compound & symmetry & case & functional & result \\
\hline
BiCs$_3$F$_7$ & Cm, No. 8 & - & HSE06 & theoretical least direct gap 1.48 eV; theoretical band gap with spin-orbit coupling 1.38 eV \\
zircon-type VBiO$_4$ & - & bismuth antisite on the vanadium site (Bi$_{V}$), at the defect's most favorable μ limit & r²SCAN with HSE06 band edges & formation energy with Fermi level at valence band top (charge +1) 2.21 eV; formation energy with Fermi level at valence band top (charge 0) 2.76 eV; formation energy with Fermi level at valence band top (charge -1) 4.68 eV; formation energy with Fermi level at valence band top (charge -2) 6.43 eV \\
PtCuF$_6$ & P$\bar{1}$, No. 2 & neutral vacant platinum site (Va$_{Pt}$), Pt-rich conditions & r2SCAN & unrelaxed formation energy 9.66 eV \\
Hf2ZrCo & Cmcm & - & r²SCAN + SOC & magnetic anisotropy constant 0.20 MJ/m³; magnetic anisotropy energy 0.099 meV per magnetic atom \\